a-SiO2 terminated by OH at an areal density of 4.1 nm⁻², band of the rock of CH3 bonded to N (the higher in wavenumber of 2 such; 3 modes per cell) at the reacting site before the step O-H* + O-Hf(NEtMe)3* → (O)2Hf(NEtMe)2* + HNEtMe (earlier: Hf(NEtMe)4 binds at O-H and loses NEtMe as HNEtMe), cell area 1.5 nm² by GGA-PBEsol (remark: not checked against measurements; one small patch, and a learned potential made the glass; rough, from few k-points) -> integrated IR absorption intensity per cell, summed over both in-plane polarisations 190 km/mol
InGaZnO4 (amorphous, 6.9 surface OH per nm²), surface Zn atom (bonded to 3 O, and to O of the adsorbate; 1.0 Å below the adsorbate-free surface's top heavy atom) beside reacted CO2 (turned into CHO3 (with OH from the slab, on In and Zn)), at a coverage of 0.86/nm² by r2SCAN ΔSCF on r2SCAN+rVV10 geometries (remark: its lab check passed, but had no case like this; one small patch, and a learned potential made the glass; the surface is metastable, as it has a lower form; its calibration, in a metal, may not carry over; other products may be lower) -> Zn 2p3/2 BE (vs. E_vac of the adsorbate-free surface, one-point calibration to experiment) 1026.76 eV